1. the reaction Al(N(CH3)2)3Br* → Al(N(CH3)2)3* + Br* on Al-terminated D023-ZrAl3(110): harmonic transition-state theory on RPBE//rev-vdW-DF2 log10 of the forward rate constant in s⁻¹ at 200 °C 10.0, log10 of the forward rate constant in s⁻¹ at 300 °C 10.6, log10 of the forward rate constant in s⁻¹ at 400 °C 11.1, log₁₀(k_−1/s⁻¹), reverse step, per site with θ = 1 for each reacting adsorbate, T = 300 °C 2.5
2. the reaction Ru(C6H6)* → Ru(cyclo[CCHCHCHCHCH])* + H* on Al/Ru-terminated RuAl(110): harmonic transition-state theory on RPBE//rev-vdW-DF2 log10 of the forward rate constant in s⁻¹ at 200 °C -0.2, log10 of the forward rate constant in s⁻¹ at 300 °C 2.0, log10 of the forward rate constant in s⁻¹ at 400 °C 3.6
3. the reaction AlI2* + CuCl* → AlClI2* + Cu* on Al/Cu-terminated θ-CuAl2(101): harmonic transition-state theory on rev-vdW-DF2 (remark: this method missed its lab check on barriers; the saddle is only one stage's, and another may be higher; DFT didn't follow the whole path) log10 k_fwd (s⁻¹ per site, unit coverages) at 200 °C 12.1, log10 k_fwd (s⁻¹ per site, unit coverages) at 300 °C 12.2, log10 k_fwd (s⁻¹ per site, unit coverages) at 400 °C 12.2, log₁₀(k_−1/s⁻¹), reverse step, per site with θ = 1 for each reacting adsorbate, T = 300 °C 9.7
4. reaction Ni(iPr-dad)2* → Ni(iPr-dad)* + iPr-dad* on Ni/Si-terminated NiSi(111) precovered with 2.6 Si per nm², 1.54 nm² cell, iPr-dad: 1,4-diisopropyl-1,4-diazabutadiene: harmonic transition-state theory on r2SCAN+rVV10//rev-vdW-DF2 (remark: the same calculation in rev-vdW-DF2 missed its lab check on clean surfaces' barriers; the saddle has no imaginary mode on a rigid slab; the surface itself rearranges; DFT didn't follow the whole path; may be too fast, as any rise to the separated fragments isn't counted) log10 of the forward rate constant in s⁻¹ at 200 °C 7.8, log10 of the forward rate constant in s⁻¹ at 300 °C 8.6, log10 of the forward rate constant in s⁻¹ at 400 °C 9.1, log10 γ at 300 °C, γ = reaction probability per gas-surface collision 0.0
5. reaction CH3OH* → CH3* + OH* on Ir(111) precovered with 1.9 hfac per nm², 1.61 nm² cell, hfac: hexafluoroacetylacetonate: harmonic transition-state theory on r2SCAN+rVV10//rev-vdW-DF2 (remark: the same calculation in rev-vdW-DF2 missed its lab check on clean surfaces' barriers) log10 of the forward rate constant in s⁻¹ at 200 °C -10.1, log10 of the forward rate constant in s⁻¹ at 300 °C -6.1, log10 of the forward rate constant in s⁻¹ at 400 °C -3.2, log10 of the reactive sticking probability at 300 °C, assuming no blocking by the layer -12.8
6. bond scission of adsorbed CHCO that gives CHC* and O* on rhodium (100): harmonic transition-state theory on r2SCAN+rVV10//rev-vdW-DF2 (remark: the same calculation in rev-vdW-DF2 missed its lab check on barriers) log10 of the forward rate constant in s⁻¹ at 200 °C -5.9, log10 of the forward rate constant in s⁻¹ at 300 °C -2.7, log10 of the forward rate constant in s⁻¹ at 400 °C -0.4, log₁₀(k_−1/s⁻¹), reverse step, per site with θ = 1 for each reacting adsorbate, T = 300 °C -5.7
7. the reaction SiBr2I* → SiBrI* + Br* on Mo/Si-terminated tetragonal MoSi2(110): harmonic transition-state theory on RPBE//rev-vdW-DF2 log10 of the forward rate constant in s⁻¹ at 200 °C 11.6, log10 of the forward rate constant in s⁻¹ at 300 °C 11.7, log10 of the forward rate constant in s⁻¹ at 400 °C 11.8, log₁₀(k_−1/s⁻¹), reverse step, per site with θ = 1 for each reacting adsorbate, T = 300 °C 9.8
8. step cyclo[C(CH3)(SiI2)CHCHCHCH]* → (C5H4CH3)* + SiI2* on Si-terminated ZrSi2(021) (axes c < a < b): harmonic transition-state theory on RPBE//rev-vdW-DF2 log10 of the forward rate constant in s⁻¹ at 200 °C 13.0, log10 of the forward rate constant in s⁻¹ at 300 °C 13.1, log10 of the forward rate constant in s⁻¹ at 400 °C 13.1, log₁₀(k_−1/s⁻¹), reverse step, per site with θ = 1 for each reacting adsorbate, T = 300 °C 1.1
9. AlH3* + NiCl2* → AlH3Cl* + NiCl* step on the (10-11) surface of Ni2Al3 with Al termination: harmonic transition-state theory on optB88-vdW//rev-vdW-DF2 (remark: the same calculation in rev-vdW-DF2 missed its lab check on barriers) log10 k_fwd (s⁻¹ per site, unit coverages) at 200 °C 7.3, log10 k_fwd (s⁻¹ per site, unit coverages) at 300 °C 8.3, log10 k_fwd (s⁻¹ per site, unit coverages) at 400 °C 9.0, log₁₀(k_−1/s⁻¹), reverse step, per site with θ = 1 for each reacting adsorbate, T = 300 °C 8.3
10. elementary step Si2H6* → SiH3SiH2* + H* on the Si termination of Mo3Si(110) at 17.7 nm⁻² F precoverage, periodic surface cell of 1.35 square nanometres: harmonic transition-state theory on rev-vdW-DF2 (remark: this method missed its lab check on clean surfaces' barriers; the surface itself rearranges; it may split as it lands; the layer rearranges into a higher form than its reference, and a lower one may exist) log10 of the forward rate constant in s⁻¹ at 200 °C -16.9, log10 of the forward rate constant in s⁻¹ at 300 °C -12.1, log10 of the forward rate constant in s⁻¹ at 400 °C -8.7
11. the reaction Ru(cod)(CO)3* → Ru(cod)(CO)2* + CO* on Ru(0001) precovered with 7.5 CO per nm², 1.59 nm² cell, cod: 1,5-cyclooctadiene: harmonic transition-state theory on optB88-vdW//rev-vdW-DF2 (remark: the same calculation in rev-vdW-DF2 missed its lab check on clean surfaces' barriers; a ligand is bound by another atom than usual; may be too fast, as any rise to the separated fragments isn't counted) log10 of the forward rate constant in s⁻¹ at 200 °C 12.4, log10 of the forward rate constant in s⁻¹ at 300 °C 12.5, log10 of the forward rate constant in s⁻¹ at 400 °C 12.5
12. reaction Mo((CH3)3CN)2Cl2* → Mo((CH3)3CN)Cl2* + (CH3)3CN* on Mo(110) precovered with 11.4 Si per nm², periodic surface cell of 1.75 square nanometres: harmonic transition-state theory on rev-vdW-DF2 (remark: this method missed its lab check on clean surfaces' barriers; the surface itself rearranges; an adsorbed state may be short-lived; the barrier may be too high, as the path starts above the reactants' lowest state; may be too fast, as any rise to the separated fragments isn't counted) log10 of the forward rate constant in s⁻¹ at 200 °C 3.6, log10 of the forward rate constant in s⁻¹ at 300 °C 5.2, log10 of the forward rate constant in s⁻¹ at 400 °C 6.3
13. reaction Al(N(CH3)2)2(iPr-amd)* → Al(N(CH3)2)(iPr-amd)* + N(CH3)2* on Al-terminated NiAl(100), iPr-amd: N,N'-diisopropylacetamidinate: harmonic transition-state theory on optB88-vdW//rev-vdW-DF2 (remark: the same calculation in rev-vdW-DF2 missed its lab check on barriers) log10 of the forward rate constant in s⁻¹ at 200 °C 9.1, log10 of the forward rate constant in s⁻¹ at 300 °C 10.1, log10 of the forward rate constant in s⁻¹ at 400 °C 10.7, log₁₀(k_−1/s⁻¹), reverse step, per site with θ = 1 for each reacting adsorbate, T = 300 °C 3.6, log10 γ at 300 °C, γ = reaction probability per gas-surface collision 0.0
14. the reaction Co(CH3CH(CH3)NC(CH3)NC(CH3)CH3)* → Co* + CH3CH(CH3)NC(CH3)NC(CH3)CH3* on Co/Si-terminated CoSi(100): harmonic transition-state theory on optB88-vdW//rev-vdW-DF2 (remark: the same calculation in rev-vdW-DF2 missed its lab check on barriers; the path may rise further; only an estimate, as no saddle converged) log10 of the forward rate constant in s⁻¹ at 200 °C 2.4, log10 of the forward rate constant in s⁻¹ at 300 °C 4.3, log10 of the forward rate constant in s⁻¹ at 400 °C 5.6, log₁₀(k_−1/s⁻¹), reverse step, per site with θ = 1 for each reacting adsorbate, T = 300 °C 8.8
15. reaction Hf(N(CH3)2)3Cp(NH)* + H* → Hf(N(CH3)2)2Cp(NH)* + HN(CH3)2* on Hf/N-terminated HfN(100): harmonic transition-state theory on optB88-vdW//rev-vdW-DF2 (remark: the same calculation in rev-vdW-DF2 missed its lab check on barriers; a much lower path may exist; only an estimate, as no saddle converged) log10 k_fwd (s⁻¹ per site, unit coverages) at 200 °C -8.6, log10 k_fwd (s⁻¹ per site, unit coverages) at 300 °C -4.9, log10 k_fwd (s⁻¹ per site, unit coverages) at 400 °C -2.3, log₁₀(k_−1/s⁻¹), reverse step, per site with θ = 1 for each reacting adsorbate, T = 300 °C -1.7
16. reaction W(cyclo[CCHCHCHCHCH])* → W* + cyclo[CCHCHCHCHCH]* on Si-terminated tetragonal WSi2(112) precovered with 14.5 Si per nm², periodic surface cell of 1.24 square nanometres: harmonic transition-state theory on r2SCAN+rVV10//rev-vdW-DF2 (remark: the same calculation in rev-vdW-DF2 missed its lab check on clean surfaces' barriers; the surface itself rearranges; the layer rearranges into a higher form than its reference, and a lower one may exist; the search may have missed a lower arrangement of the layer) log10 of the forward rate constant in s⁻¹ at 200 °C 6.0, log10 of the forward rate constant in s⁻¹ at 300 °C 7.4, log10 of the forward rate constant in s⁻¹ at 400 °C 8.4
17. CHC(C)NCCHN* → CHC(C)N* + CCHN* on Co/Si-terminated CoSi2(110): harmonic transition-state theory on r2SCAN+rVV10//rev-vdW-DF2 (remark: the same calculation in rev-vdW-DF2 missed its lab check on barriers) log10 of the forward rate constant in s⁻¹ at 200 °C 4.3, log10 of the forward rate constant in s⁻¹ at 300 °C 5.8, log10 of the forward rate constant in s⁻¹ at 400 °C 6.9, log₁₀(k_−1/s⁻¹), reverse step, per site with θ = 1 for each reacting adsorbate, T = 300 °C -4.3
18. reaction SiCl4* → SiCl3* + Cl* on Si-terminated MnP-type RhSi(011) (axes b < a < c) precovered with 3.8 PF3 per nm², periodic surface cell of 1.58 square nanometres: harmonic transition-state theory on RPBE//rev-vdW-DF2 (remark: may be too fast, as any rise to the separated fragments isn't counted; the reactant is unbound in this method, so this means little) log10 of the forward rate constant in s⁻¹ at 200 °C -12.4, log10 of the forward rate constant in s⁻¹ at 300 °C -8.2, log10 of the forward rate constant in s⁻¹ at 400 °C -5.2
19. Al(CH3)2(Cp)* ⟶ Al(CH3)2* + (Cp)* on Al/Rh-terminated RhAl (110): harmonic transition-state theory on r2SCAN+rVV10//rev-vdW-DF2 (remark: the same calculation in rev-vdW-DF2 missed its lab check on barriers; an adsorbate's ring lies on the surface, and has nearly left its metal; only an estimate, as no saddle converged) log10 of the forward rate constant in s⁻¹ at 200 °C 9.3, log10 of the forward rate constant in s⁻¹ at 300 °C 10.1, log10 of the forward rate constant in s⁻¹ at 400 °C 10.7
20. the reaction CH2CHCC* → CHCHCC* + H* on Si/Ti-terminated Ti5Si3(0001): harmonic transition-state theory on r2SCAN+rVV10//rev-vdW-DF2 (remark: the same calculation in rev-vdW-DF2 missed its lab check on barriers; run without spin, with rev-vdW-DF2's change with spin added; the program warned about an electronic state) log10 of the forward rate constant in s⁻¹ at 200 °C 2.4, log10 of the forward rate constant in s⁻¹ at 300 °C 4.2, log10 of the forward rate constant in s⁻¹ at 400 °C 5.5, log₁₀(k_−1/s⁻¹), reverse step, per site with θ = 1 for each reacting adsorbate, T = 300 °C -3.5
21. decomposition of surface-bound Ta(CH3)3Cl2 to surface-bound Ta(CH3)3Cl and Cl on Si-terminated TaSi2(10-12) bearing an Cl precoverage of 7.9 per nm², periodic surface cell of 1.53 square nanometres: harmonic transition-state theory on rev-vdW-DF2 (remark: this method missed its lab check on clean surfaces' barriers; the surface itself rearranges; the layer rearranges into a lower form than its reference; the layer has a lower arrangement that the search missed; counts from the reactant's rearranged layer; the top may be too high, as its layer is in a higher form than the reactant's; may include a further rebuilding of the surface; no saddle was found on the path; may be too fast, as any rise to the separated fragments isn't counted) log10 of the forward rate constant in s⁻¹ at 200 °C 2.2, log10 of the forward rate constant in s⁻¹ at 300 °C 4.5, log10 of the forward rate constant in s⁻¹ at 400 °C 6.0
22. reaction SiH3CH3* → CH3* + SiH3* on Ru/Si-terminated CsCl-type RuSi(110) precovered with 6.2 CO per nm², periodic surface cell of 0.97 square nanometres: harmonic transition-state theory on optB88-vdW//rev-vdW-DF2 (remark: the same calculation in rev-vdW-DF2 missed its lab check on clean surfaces' barriers; it may split as it lands; the surface itself rearranges) log10 of the forward rate constant in s⁻¹ at 200 °C -3.6, log10 of the forward rate constant in s⁻¹ at 300 °C -0.8, log10 of the forward rate constant in s⁻¹ at 400 °C 1.1
23. reaction Ti(N(CH3)2)3(Cp)* → Ti(CH3NCH2)(N(CH3)2)2(Cp)* + H* on Si/Ti-terminated C54-TiSi2(131) (axes a < b < c): harmonic transition-state theory on optB88-vdW//rev-vdW-DF2 (remark: the same calculation in rev-vdW-DF2 missed its lab check on barriers; an adsorbate's ring lies on the surface, and has nearly left its metal; the barrier may be too low, as DFT didn't follow the whole path) log10 of the forward rate constant in s⁻¹ at 200 °C 2.9, log10 of the forward rate constant in s⁻¹ at 300 °C 4.5, log10 of the forward rate constant in s⁻¹ at 400 °C 5.7
24. reaction SiH2Cl2* → SiH2Cl* + Cl* on Ni-terminated δ-Ni2Si(100) (axes b < a < c) precovered with 13.4 Si per nm², periodic surface cell of 1.05 square nanometres: harmonic transition-state theory on RPBE//rev-vdW-DF2 (remark: the surface itself rearranges; the reactant is unbound in this method, so this means little) log10 of the forward rate constant in s⁻¹ at 200 °C 7.5, log10 of the forward rate constant in s⁻¹ at 300 °C 8.3, log10 of the forward rate constant in s⁻¹ at 400 °C 8.8